DFT results

optB88-vdW predicts that the point defect Ti_V in rock-salt CV in Fm-3m (substitution level 1/16) (remark: doubtful: it includes the strain energy of another functional's geometry) has a substitution energy of -0.9 eV.

r²SCAN+D4 predicts that ordered Ga0.5Al0.5As (11-20) in P3m1 (8.0 Å slab) has an electron affinity of 3.8 eV.

r²SCAN predicts that the (11-20) facet of TaAl intermetallic in P-6m2 (4.4 Å slab) has a D(E) averaged from about 0.2 eV below to about 0.2 eV above EF of 0.596 states/eV per atom.

RPBE gives the point defect Cl_S in wurtzite SZn (substitution level 1/18) (remark: doubtful: it includes the strain energy of another functional's geometry) a substitution energy of 1.6 eV.

r²SCAN+rVV10 predicts that a (110) film of GaAs (about 10 Å thick) has a calculated minimum direct band gap of 1.434 eV.

PW91 gives C substituting for N (next to 3 Si) in Ge3Si3N8 in R3 (1 in 16) (remark: doubtful: it includes the strain energy of another functional's geometry) a substitution energy of 2.8 eV.

r²SCAN predicts that AlInO14Sc2Si4 in C2 has a me* of 0.93 m_0.

HSE gives the point defect Sc_i^{×} in scandium indium gallium oxide (ScInGa2O6) in P-3m1 (calculated in a cell of 30 atoms) a calculated largest spacing between adjacent energy levels near the Fermi level of 2.741 eV and a calculated HOMO-LUMO gap of 0.000 eV.

PBE+D4 gives Bi2O2Te (101) in I4/mmm (3.8 Å slab) an E_vac − E_VBM of 4.5 eV.

GGA-PBE predicts that lutetium ruthenium sulfide (LuRuS2) in R-3m has a calculated energy band gap of 0.0 eV.

GGA-PBEsol predicts that the (110) facet of MnNiAl2 intermetallic in P4/mmm (4.0 Å slab) (remark: doubtful: it includes the strain energy of another functional's geometry) has a specific surface energy of 2.0 J m⁻².

MACE-MPA-0 (machine-learned potential) gives zinc-blende MgSe (110) in F-43m (6.3 Å slab) a specific surface energy of 0.5 J m⁻².